Simulation summary

PaO2 (Fm-3m), Gd substituting for Pa, 1 in 8; PET-OMat-S (machine-learned potential); substitution energy E_sub -0.83 eV
BeHgS2 (R3m), Al substituting for Hg, 1 in 13; PBEsol (remark: doubtful); substitution energy E_sub -1.59 eV